Simulation summary

Within r²SCAN, NaAgCuAuS2 in P2/m is found to have a magnetic moment of 0.00 μB per atom.